Calculated properties

With PBEsol, we obtain for AlRuTi<sub>2</sub> in Fm-3m a formation energy from the elements of -0.4 eV/atom. Calculations on GdScO3 in Pnma with r2SCAN yield a formation energy from the elements of -3.8 eV/atom. Calculations on WNiCu<sub>2</sub>O<sub>5</sub> in C2/m with r²SCAN+U yield a formation energy from the elements of -1.4 eV/atom. With r²SCAN+rVV10, we obtain for RuAg<sub>3</sub>Cl<sub>6</sub> in P6<sub>3</sub>/m a formation energy from the elements of -0.7 eV/atom. Calculations on AlPO4 in Cmcm with r2SCAN yield a formation energy from the elements of -2.8 eV/atom. In experiments on AlPO4 (hexagonal, P3121), the formation enthalpy is -1733 kJ/mol (298 K). With r2SCAN, we obtain for TaHf<sub>2</sub>MnN<sub>5</sub> in Cm a formation energy from the elements of -1.4 eV/atom. Calculations on CoTa<sub>3</sub>B<sub>4</sub> in P-6m2 with r2SCAN yield a formation energy from the elements of -0.5 eV/atom. With r²SCAN+rVV10, we obtain for NbCo<sub>2</sub>Te<sub>6</sub> in P6<sub>3</sub>/mmc a formation energy from the elements of -0.3 eV/atom. With r²SCAN+U, we obtain for LiMgSO<sub>4</sub>F in Imma a formation energy from the elements of -2.5 eV/atom. With r²SCAN+rVV10, we obtain for MoSi<sub>2</sub>O<sub>7</sub> in P2<sub>1</sub> a formation energy from the elements of -2.6 eV/atom. Calculations on Bi<sub>3</sub>EuBa<sub>2</sub>Li<sub>3</sub> in P6<sub>3</sub>/mcm with r²SCAN+rVV10 yield a formation energy from the elements of -1.0 eV/atom. Calculations on Ru<sub>2</sub>CaO<sub>5</sub> in C2/c with r2SCAN yield a formation energy from the elements of -1.7 eV/atom. With r²SCAN+rVV10, we obtain for tetragonal MnCuAs in P4/nmm a formation energy from the elements of -0.3 eV/atom. With r²SCAN+rVV10, we obtain for Cu<sub>5</sub>Se<sub>3</sub> in P2<sub>1</sub>2<sub>1</sub>2 a formation energy from the elements of -0.1 eV/atom. Calculations on NiGa2Al2O8 in C2/m (no spin) with r2SCAN yield a formation energy from the elements of -2.3 eV/atom. Calculations on AlSi<sub>3</sub> in Imma with r2SCAN yield a formation energy from the elements of 0.0 eV/atom. With r²SCAN+U+rVV10, we obtain for W<sub>2</sub>TiO<sub>7</sub> in Pnna a formation energy from the elements of -2.4 eV/atom. With r2SCAN, we obtain for Pt<sub>2</sub>TaB in Pnma a formation energy from the elements of -0.5 eV/atom. Calculations on CoRh3O6 in R3 with r²SCAN+U yield a formation energy from the elements of -1.0 eV/atom. Calculations on PdMnGe<sub>2</sub> in P2/m with r2SCAN yield a formation energy from the elements of -0.2 eV/atom. With r²SCAN+rVV10, we obtain for TiBeN<sub>2</sub> in P-4m2 a formation energy from the elements of -1.4 eV/atom. Calculations on CuCo<sub>4</sub>C<sub>4</sub> in I4/m with r2SCAN yield a formation energy from the elements of 0.6 eV/atom. With r²SCAN+U, we obtain for TiGeMoO<sub>6</sub> in Pc a formation energy from the elements of -2.4 eV/atom. With r²SCAN+rVV10, we obtain for PbAu2O4 in P21/m (no spin) a formation energy from the elements of -0.5 eV/atom. With r²SCAN+rVV10, we obtain for BiAgCa in F-43m a formation energy from the elements of -0.6 eV/atom. With r2SCAN, we obtain for RhPd<sub>3</sub>Se<sub>4</sub> in P2/m a formation energy from the elements of -0.3 eV/atom. Calculations on Sn<sub>2</sub>RuSc in Pnma with r2SCAN yield a formation energy from the elements of -0.4 eV/atom. With r2SCAN, we obtain for Re<sub>2</sub>MnO<sub>6</sub> in P-31m a formation energy from the elements of -1.8 eV/atom. Calculations on MgLiNaS<sub>2</sub> in P3m1 with r²SCAN+rVV10 yield a formation energy from the elements of -1.5 eV/atom. With r2SCAN, we obtain for Sn<sub>2</sub>MnHf in Pbam (spin polarisation off) a formation energy from the elements of 0.1 eV/atom. Calculations on Fe<sub>2</sub>Ta<sub>3</sub>Si in Fd-3m with r2SCAN yield a formation energy from the elements of -0.3 eV/atom. With r2SCAN, we obtain for Bi<sub>2</sub>MnTi<sub>4</sub> in I4/mcm a formation energy from the elements of -0.3 eV/atom.